r²SCAN run on LaGaTeO6 (P-31c) finished: cell volume per atom = 13.4 Å³ per atom
r²SCAN run on NaSc6N2 (P-3m1) finished: ρ_calc = 3.01 g/cm³, energy relative to competing phases = 103 meV/atom, E_coh = 4.74 eV atom⁻¹, D(EF) = 0.40 per eV per atom
r²SCAN run on BaSrSiO4(0 1 2) surface (P2_1/c) finished: γ_surf = 0.93 J/m^2
r²SCAN run on SrAgGa6 (P4/mmm), (101) surface finished: electron work function = 3.50 eV